First-principles data

Al_W in free-standing monolayer 2H-WSe<sub>2</sub>
functional: HSE06 hybrid DFT
remark: such sites, shapes and spins missed their lab check
distance from the Al atom to its nearest neighbour, Se (charge +1): 2.51 Å
Bader charge of the Al atom (charge +1): 2.23 e
distance from the Al atom to its nearest neighbour, Se (charge 0): 2.54 Å
Bader charge of the Al atom (charge 0): 2.25 e
distance from the Al atom to its nearest neighbour, Se (charge -1): 2.50 Å
Bader charge of the Al atom (charge -1): 2.26 e

cristobalite-like GeSe<sub>2</sub> (I-42d), substitutional aluminum on the germanium site
functional: HSE06 hybrid DFT
distance from the Al atom to its nearest neighbour, Se (charge +1): 2.29 Å
displacement of the Al atom from the lattice site (charge +1): 0.75 Å
distance from the Al atom to its nearest neighbour, Se (charge -1): 2.38 Å
displacement of the Al atom from the lattice site (charge -1): 0.01 Å